Simulation summary

the reactant adduct in the vapor-phase ligand-exchange step HfH2Cl2 + BH3 → HfH3Cl + BH2Cl (in the singlet electronic state) was studied in PW6B95-D3(BJ)//ωB97X-D3(BJ) (remark: not checked against measurements), where its enthalpy at 298 K with respect to the infinitely separated reactants equals -237.7 kJ/mol.

Be on Al's site next to interstitial H in wurtzite AlN (space group P63mc) (in its lowest form at each charge) was studied in HSE (remark: the pair may not be bound; not checked against measurements), where its defect relaxation volume in charge state -2 at E_F = E_VBM equals 0.7 Å^3, its Ω_rel for q = -2 with E_F at the conduction-band minimum equals -13.3 Å^3, its rate of change of the formation energy with equibiaxial tensile strain in (001), charge -2, Fermi level at the top of the valence band equals -174 meV/%, its lowest slope of formation energy vs. tensile strain among defect orientations, uniaxial stress along [100], charge -2, Fermi level at the valence band maximum equals -64 meV/% and its max ∂E_form/∂ε for [100] uniaxial stress, tension positive, maximum taken over orientations, charge state q = -2, ε_F = VBM equals -60 meV/%.

Hf on Zr's site next to N on O's site in monoclinic ZrO2 (space group P21/c) (charge 0, spin 1/2, on the O site with 3 Zr at a mean 2.09 Å, about C1 symmetry, nucleus: Zr with 6 O at 2.04 to 2.27 Å and 1 N at 2.20 Å, 2.2 Å from the atom with the most spin) was studied in HSE (remark: this charge is never the stable one; the isotropic part lacks core polarization), where its Zr-91 spin-dipolar hyperfine constant A_dip (A∥ = A_iso + 2A_dip) equals 0.56 MHz.

An ordered monolayer of the carboxylic acid C11H5F17O2 (R-COOH → RCOO* + ½ H2, R = 1H,1H,2H,2H-perfluorodecyl) on clean palladium (111) surface (coverage 3.81 molecules nm⁻², 1 per surface cell) was studied in rev-vdW-DF2 (remark: not checked against measurements; r2SCAN+rVV10's magnetism here may be an artefact), where its monolayer formation energy per molecule from the uncoated substrate and the vapor (negative values favorable) equals -0.84 eV, its monolayer formation energy per unit area from the uncoated surface and the gas (negative if favourable) equals -3.2 eV/nm² and its substrate workfunction (WF) before SAM deposition equals 5.60 eV.

The reaction OH(surface) + 1/2 F2(g) → F(surface) + 1/2 O2(g) + 1/2 H2(g) on hydroxylated MgO(111) with 9.8 of its 13.1 bridging OH groups per nm² replaced by F (0.92 nm² surface cell) was studied in rev-vdW-DF2//r2SCAN+rVV10 (remark: not checked against measurements), where its average reaction energy from zero to this coverage equals -1.03 eV.

A Be_Ir center in iridium oxide (IrO2) (space group P4_2/mnm) was studied in r²SCAN (remark: not checked against measurements), where its solution energy of Be relative to bulk Be and bulk Ir equals -2.16 eV.

A surface O atom (bonded to H and Al, and to Al of the adsorbate; donating an H bond to O; 0.2 Å above the adsorbate-free surface's top heavy atom) beside the adsorbed product of the step O-AlMe2* + H2O2 → O-AlMe(OMe)* + H2O (earlier: AlMe3 monomer binds at O-H and loses Me as CH4) on hydroxylated (0001) surface of α-Al2O3 with a bridging OH density of 15.3 nm⁻² (surface concentration Γ = 0.73 nm⁻²) was studied in r2SCAN on r2SCAN+rVV10 geometries (remark: the product may have lower forms), where its ground-state Bader charge of O equals -1.56 e and its Bader charge on O in the core-hole state, including the charge of the hole equals -0.94 e.

Within HSE, a V_N-B_Si pair in sinoite (disilicon dinitride oxide) (ground-state structure at each charge state q) (remark: not checked against measurements) is found to have a defect relaxation volume for q = 0 of -10.9 Å^3, a slope of the defect formation energy versus biaxial strain in the (001) plane (tensile positive) for charge state 0 of 111 meV/% and a strain derivative of the defect formation energy under uniaxial tension along [100], charge state 0 of 46 meV/%.

Within rev-vdW-DF2, F* on Al-terminated RuAl(100) pre-covered with 14.9 F nm⁻² (surface cell area 1.07 nm²) (remark: the surface itself rearranges; the layer rearranges into a higher form than its reference, and a lower one may exist) is found to have a shortest F-Al distance (adsorbate F, surface Al) of 1.86 Å.

Within transition-state theory on r2SCAN+rVV10, a single Ir atom adsorbed on the Al(111) surface at a biaxial tensile strain of 3% (remark: not checked against measurements; the adatom is metastable, as it's lower once it enters or rearranges the surface; it's partly embedded in the top layer; the prefactor is assumed, and may be tenfold off; only a scale, as the barrier is under 3 kT) is found to have an exchange rate per path with a surface atom at 25 °C of 2.5e+12 s⁻¹, an exchange rate per path with a surface atom at 100 °C of 3.8e+12 s⁻¹, an exchange rate per path with a surface atom at 250 °C of 6.5e+12 s⁻¹ and an exchange rate per path with a surface atom at 400 °C of 9.4e+12 s⁻¹.

A C atom (bonded to 2 H and 2 C; C-C 1.51 to 1.52 Å) of intact adsorbed BuSH on bare W(110) surface (surface concentration Γ = 0.88 nm⁻²) was studied in PBEsol ΔSCF on r2SCAN+rVV10 geometries (remark: not checked against measurements; at best metastable, as a reacted form is lower), where its core-level C 1s binding-energy shift (relative to C bonded to 2 H and 2 C in gaseous BuSH, 1.52 and 1.53 Å from its heavy neighbours, after adding the adsorbate-free surface's work function) equals -0.89 eV.

Within HSE, C on O's site with added H near the interface of amorphous HfO2 on amorphous InGaZn4O7 (0.2 Å into the amorphous HfO2 from interface 1) (remark: one site in one model; the passivant doesn't stay bonded at the defect) is found to have a net magnetic moment (spin only) in charge state +3 of 0.00 Bohr magnetons.

Within r²SCAN, a V_In-Ga_In pair in bixbyite indium oxide (space group Ia-3) (on In bonded to 6 O at 2.19 Å on average and In bonded to 6 O at 2.19 Å on average, magnetization 1 μB per cell at charge 0 and 0 μB per cell at charge -1) (remark: a lower electronic state was found; such energies were too low in their lab check) is found to have an E_abs for electron photoemission to the conduction band from q = -1 (vertical) of 1.24 eV.

Within HSE06 on r2SCAN geometries, an O atom (bonded to 3 Ga and 1 Zn; 3.51 Å from the defect) at an O vacancy holding two H (charge 0; as two H on metals; the missing O was bonded to 2 Ga and 1 Zn; nearest metals Ga at 1.7 Å, Zn at 1.8 Å, Ga at 2.1 Å, Ga at 3.0 Å and Ga at 3.3 Å) in amorphous Ga-Zn-O with Ga:Zn = 2:1 (remark: such values missed their lab check; a learned potential made the glass) is found to have an electric quadrupole coupling constant C_Q of the O-17 nucleus of 2.69 MHz.

the reactant complex of the gas-phase protolysis TaH3Cp2 + CH3SH → TaH3(CH3S)Cp + CpH (in the singlet electronic state) was studied in ωB97X-D3(BJ), where its H-C bond distance (bond that forms during the reaction) equals 2.91 Å and its Mayer bond order of the H–C bond formed in the reaction equals 0.00.

the surface reaction Ru(acac)2(CO)2* -> Ru(acac)(CO)2* + acac* on the (10-15) surface of Ru precovered with 8.9 H per nm² (1.69 nm² cell, acac: acetylacetonate) was studied in harmonic transition-state theory on optB88-vdW//rev-vdW-DF2 (remark: the same calculation in rev-vdW-DF2 missed its lab check on clean surfaces' barriers; the barrier may be too high, as the path starts above the reactants' lowest state; any barrier to entering the layer is left out; DFT didn't follow the whole path; may be too fast, as any rise to the separated fragments isn't counted), where its log10 of the probability of reaction per impinging gas molecule at 300 °C, provided the layer does not block it equals 0.0.

Within harmonic transition-state theory on optB88-vdW//rev-vdW-DF2, cyclo[C(CH3)CH2CH2CHCH]* → MeCpH* + H* on Rh(100) (MeCpH: 1-methylcyclopentadiene) (remark: the same calculation in rev-vdW-DF2 missed its lab check on barriers) is found to have a log₁₀ of the forward rate constant k_f (s⁻¹) at 200 °C of 10.3, a log₁₀ of the forward rate constant k_f (s⁻¹) at 300 °C of 10.7, a log₁₀ of the forward rate constant k_f (s⁻¹) at 400 °C of 11.0 and a log10 of the reverse rate constant in s⁻¹ at 300 °C, per site at unit coverages of 6.3.

A Ga atom (bonded to 5 O; 3.20 Å from the defect) at interstitial H (charge -1; as H on metal; nearest metals In at 1.9 Å, In at 2.2 Å, In at 2.7 Å, In at 2.8 Å and Ga at 2.9 Å) in a-In–Ga–Zn–O with cation ratio In:Ga:Zn = 3:2:1 was studied in HSE06 on r2SCAN geometries (remark: such values missed their lab check; a learned potential made the glass; usually not the lowest form at this charge), where its NQCC C_Q for Ga-71 equals 15.8 MHz.

Within HISS, a V_O-Al_Hf pair in monoclinic hafnium oxide (space group P2_1/c) (at the O site with 3 Hf neighbors (average distance 2.08 Å), spin moment 1 μB in the +2 charge state and 0 μB in the +1 charge state, with the +1 charge state in a metastable structure) (remark: the host also self-traps holes; from an extrapolated curve; such barriers missed their lab check, and real ones can be far lower) is found to have a hole capture barrier E_b (classical, CCD, initial charge state q = +1) of 0.06 eV and a Marcus hole-capture barrier, q = +1 of 0.05 eV.

Within r2SCAN+rVV10, SiF4 adsorbed on fluorinated rutile SnO2(110), with 4.7 terminal F and 4.7 bridging F per nm² (coverage 0.78 per nm², intact) is found to have a q_ads (Bader, net) of 0.00 e and a shift in the local vacuum level above the surface upon adsorption of 0.00 eV.

Within transition-state theory on rev-vdW-DF2//r2SCAN+rVV10, the reaction O-Hf(C5H5)(NMe2)2* + MeOH → O-Hf(C5H5)(NMe2)(OMe)* + HNMe2 (co-reactant's ligand exchange; following O-H* + HfCp(NMe2)3 → O-Hf(C5H5)(NMe2)2* + HNMe2; the grafted Hf is bonded to one O of the surface) on α-cristobalite SiO2(101) surface with a single-silanol density of 4.9 nm⁻² (1.63 nm² surface cell) (remark: r2SCAN+rVV10 missed its lab check on barriers; a higher saddle may lie on the way; a lower path may exist) is found to have a log k (base 10, s⁻¹) referenced to the adsorbed state, T = 300 °C of 9.0 and a log k (base 10, s⁻¹) referenced to the adsorbed state, T = 400 °C of 9.6.

H interstitial at the As core of the vacancy-type Frank partial in gallium arsenide (GaAs) (space group F-43m) (1/3⟨111⟩ partial dislocation, line along ⟨110⟩, fault in the (111) plane, core configuration of lowest energy found, periodic images of the defect 16.0 Å apart along the line) was studied in r²SCAN (remark: this method missed its lab check in Si; the clean core has a lower form, which was corrected for; includes the potential of a charged line, which depends on the cell), where its binding energy to the dislocation (positive = attractive) at a Fermi level 0.09 eV above the VBM equals 1.40 eV and its binding energy to the dislocation (positive = attractive) at a Fermi level 0.85 eV above the VBM equals 1.71 eV.

Within HSE, interstitial hydrogen near the interfaces of a ZrO2/SiO2 bilayer dielectric on Si(001) (interface 2 (first one between SiO2 and ZrO2), 0.7 Å into a-SiO2, bonded to 1 O (charge +1) or 1 Si (charge -1)) (remark: one site in one model; includes a wider rearrangement of the stack; its depth differs with its charge; this method missed its lab check) is found to have an E_t − E_v (+1/-1), Si of 0.38 eV, an energy from the +1/-1 defect level up to the conduction band minimum of silicon of 0.75 eV, an E_t − E_v (+1/-1), a-SiO2 of 3.90 eV, a CTL (+1/-1) depth below the a-SiO2 CBM of 3.57 eV, an E_t − E_v (+1/-1), a-ZrO2 of 3.47 eV and a CTL (+1/-1) depth below the a-ZrO2 CBM of 1.60 eV.

Within ωB97M-V/SMD//B3LYP-D4, the aqueous cleavage of the Si-O bond of Si(CH3)2-O in the ring Si(CH3)2O(SiH2O)3 (a cluster model of a low-k organosilicate) by water (helped by H3PO4) (1 M etchant, +3 explicit H2O, direct reaction, no adduct formed) (remark: this method missed its lab check) is found to have a gas-phase electronic energy component of the Gibbs free energy of activation at 25 °C of 61.3 kJ/mol, a contribution of implicit solvation to the free energy of activation at 25 °C of -15.4 kJ/mol, a ZPE correction to the activation free energy at 25 °C of 0.9 kJ/mol, a ΔH_therm contribution to ΔG‡(25 °C) of 1.5 kJ/mol and an entropic contribution (−TΔS‡) to the Gibbs free energy of activation at 25 °C of 56.1 kJ/mol.

the gas-phase ligand-exchange reaction SiH3N(CH3)2 + BBr3 → SiH2BrN(CH3)2 + BHBr2 was studied in PW6B95-D3(BJ)//ωB97X-D3(BJ) (remark: not checked against measurements), where its enthalpy of activation at 298 K (singlet pathway, from separated reactants) equals 14.7 kJ/mol.

Within TASK, an oxygen vacancy near the a-SiO2/β-Ga2O3(-201) interface (layer: amorphous SiO2, distance from interface 2: 5.8 Å, bonded atoms: 2 Si) (remark: one site in one model; shallow levels aren't counted) is found to have a stable charge with the Fermi level at the VBM of β-Ga2O3 of 2 e and an equilibrium charge state for E_F at E_C of β-Ga2O3 of 0.00 e.

A C atom (in C2H5; bonded to 3 H and C; 2.4 Å above the adsorbate-free surface's top heavy atom) of reacted AlEt3 (split into C2H5Al (on Ga and N) and 2 × C2H5 (on Ga)) on bare GaN(10-10) (coverage 1.01 per nm²) was studied in r2SCAN ΔSCF on r2SCAN+rVV10 geometries (remark: its lab check passed, but had no case like this; other products may be lower), where its C 1s BE (vs. E_vac of the adsorbate-free surface, one-point calibration to experiment) equals 289.49 eV.

A Si_Hf-N_O pair in ordered Hf0.5Zr0.5O2 (space group Pc) (polar orthorhombic phase, Hf and Zr in alternate (001) planes, charge 0, spin 1/2, on the O site with 2 Hf and 1 Zr at a mean 2.11 Å, about C1 symmetry, nucleus: Si with 4 O at 1.68 to 1.98 Å and 1 N at 1.83 Å, part of the defect, 1.83 Å from the atom with the most spin) was studied in DD-PBE0 on HSE06 geometries (remark: this charge is never the stable one), where its ∫(ρ↑ − ρ↓) dV over the atom's Voronoi cell equals -0.011 electrons.

Within r²SCAN, a Mo_Ga center in zinc-blende gallium phosphide (space group F-43m) (ground-state structure at each charge state q) (remark: not checked against measurements) is found to have a principal value of the isotropic elastic dipole tensor, P, for q = +1 and E_F = E_VBM (positive = expansive) of 2.6 eV.

Within HSE06 on r2SCAN geometries, an O atom (bonded to 4 Ga at 1.89 to 2.28 Å) in amorphous In-Ga-O with In:Ga = 1:5 (pristine, quenched model 4) (remark: such values missed their lab check; a learned potential made the glass) is found to have an electric quadrupole coupling constant C_Q of the O-17 nucleus of -3.43 MHz.

Within RPBE on r2SCAN+rVV10 geometries, one Pb atom on free-standing monolayer 1T-PtSe2 with one Pt vacancy (remark: not checked against measurements; the atom pulls one of the sheet's from its place; leaving the opening costs more) is found to have a penetration barrier from above, relative to the landing site of 1.10 eV and an E_a for penetration of the sheet from below, from the landing site of 0.88 eV.

A self-supporting film (orientation (110), thickness 1.6 nm) of ditantalum silicide (Ta2Si) (space group I4/mcm) (atomic layers: 15, termination: Ta on Si (both surfaces), as-cut outer layer spacing: 0.75 Å) was studied in r²SCAN (remark: not checked against measurements), where its formation energy per atom relative to the bulk compound at 0 K (chemical potential of excess atoms taken from silicon in the diamond structure) equals 0.261 eV per atom and its surface energy per nominal area at 0 K (excess atoms referenced to diamond-cubic Si) equals 2.08 J m⁻².